Simulation summary

## hexagonal Be4WO7 (P63mc)
r²SCAN results
density: 5.04 g/cm³
energy above competing phases: 30 meV/atom
cohesive energy: 6.31 eV/atom

## CaZn2As2 (P-3m1)
r2SCAN+rVV10 results
density: 5.19 g/cm³
energy above competing phases: -95 meV/atom
cohesive energy: 3.14 eV/atom
expt.: density 5.06 g/cm³ (CaAl2Si2 type, X-ray density, X-ray diffraction)

## AuGaO2 (P63/mmc)
r2SCAN+rVV10 results
theoretical band gap: 0.26 eV

## orthorhombic LuCdO(BO3) (Pnma)
r²SCAN results
density: 7.03 g/cm³
energy above competing phases: 20 meV/atom
cohesive energy: 6.00 eV/atom